According to r2SCAN+rVV10, Ba2Au3Si (space group Fmmm) has a formation energy of -0.69 eV atom⁻¹.
According to r²SCAN, Zr4SiC3 (space group No. 63) has a formation energy of -0.88 eV atom⁻¹.
According to r²SCAN, ThCoC2 (space group Amm2) has a formation energy of -0.33 eV atom⁻¹.
At the r²SCAN level, Ti2NbSn (space group Fm-3m) shows a formation energy of -0.29 eV atom⁻¹.
According to HSE06, CdCu2SiTe2S2 (space group No. 5) has a formation energy of -0.45 eV atom⁻¹.
At the r2SCAN+rVV10 level, Aurivillius-phase Nb2Bi2CaO9 shows a formation energy of -2.56 eV atom⁻¹.
At the r²SCAN level, ordered Mg0.5Cd0.5Se0.5S0.5 (space group No. 156) shows a formation energy of -1.17 eV atom⁻¹.
At the r²SCAN level, Ti2TaTl (space group Fm-3m) shows a formation energy of 0.09 eV atom⁻¹.
According to r2SCAN+rVV10, tetragonal LaVO4 (space group I41/amd) has a formation energy of -3.31 eV atom⁻¹.
At the r²SCAN level, KIO3 (space group No. 161) shows a formation energy of -1.03 eV atom⁻¹. Experimentally, KIO3 (P1) has a formation enthalpy of -501.4 kJ/mol (298 K).
At the r2SCAN+rVV10 level, ZnCu2SiSe2S2 (space group No. 5) shows a formation energy of -0.57 eV atom⁻¹.
According to HSE06, andalusite-type Al2GeO5 has a formation energy of -2.62 eV atom⁻¹.